Computed values

## TiN₃ (space group P4/mmm, no. 123)
DFT-r2SCAN results
shear modulus G: 80 GPa
Young modulus: 205 GPa